Calculated properties

Crystal; Theory; Remark; Thermochemical threshold at 0 K [eV]
the gas-phase dissociative electron attachment e⁻ + Ge(allyl)Cl3 → GeCl3⁻ + allyl; CCSD(T)//ωB97X-D3(BJ); not checked against measurements; -1.04